DFT results

Compound & Case & Theory & Remark & Polarisation along the film normal at mid-thickness as a proportion of its bulk value [%] \\
\hline
a shorted capacitor of wurtzite Al0.67Sc0.33N (0001) between Co(0001) electrodes & 8 cation planes thick, ordered alloy with zigzag chains of the rarer cation, hcp Co strained to fit the film, abrupt single-domain model & r²SCAN+rVV10 & not checked against measurements; an electrode reconstructed & 101 \\
short-circuited Mo(110)/ZrO₂(001)/Mo(110) capacitor with a polar Pca2_1 film & 8 cation planes thick, bcc Mo strained to fit the film, abrupt single-domain model, polarization counted from cubic fluorite, with 1 O removed for each outermost cation at its top interface, polarized away from the top interface & r²SCAN+rVV10 & not checked against measurements & 102 \\
a shorted capacitor of polar (Pca21) Hf0.5Zr0.5O2 (111) between Ir(111) electrodes & 6 cation planes thick, ordered alloy, fcc Ir strained to fit the film, abrupt single-domain model, polarization counted from cubic fluorite, with 1 O added for each outermost cation at its top interface, polarized away from the top interface & r²SCAN+rVV10 & not checked against measurements & 61 \\
a shorted capacitor of polar (Pca21) Hf0.5Zr0.5O2 (001) between Ti-ended TiN(111) electrodes & 8 cation planes thick, ordered alloy, rock-salt TiN strained to fit the film, single domain, polarization counted from cubic fluorite, with Si in place of all the outermost cations at its top interface, polarized toward the top interface & r²SCAN+rVV10 & not checked against measurements; an interface reacted & 90 \\
short-circuited Ru(0001)/HfO₂(111)/Ru(0001) capacitor with a polar Pca2_1 film & 6 cation planes thick, hcp Ru strained to fit the film, abrupt single-domain model, polarization counted from cubic fluorite, with 1/2 O removed for each outermost cation at its top interface, polarized toward the top interface & r²SCAN+rVV10 & not checked against measurements & 93 \\
tetragonal (P4mm) PbZr₀.₅Ti₀.₅O₃(001) sandwiched between short-circuited Ag(001) electrodes & 16 cation planes thick, ending in (Zr,Ti)O2 below and PbO above, ordered alloy, fcc Ag strained to fit the film, single domain, polarized toward the top interface & r²SCAN+rVV10 & not checked against measurements & 94 \\
a shorted capacitor of wurtzite Al0.67Sc0.33N (0001) between Mo(110) electrodes & 8 cation planes thick, ordered alloy with zigzag chains of the rarer cation, bcc Mo strained to fit the film, abrupt single-domain model, with 1/3 N added for each outermost cation at its top interface, polarized toward the top interface & r²SCAN+rVV10 & not checked against measurements & 103 \\
short-circuited WN(0001)/ZnO(0001)/WN(0001) capacitor with a wurtzite film and N-terminated electrodes & 8 cation planes in the film, lattice mismatch taken up by straining the NiAs-type WN, sharp-interface monodomain model & r²SCAN+rVV10 & not checked against measurements; an electrode reconstructed; a band edge is near the Fermi level in r2SCAN+rVV10, so carriers may spill into the film & 101 \\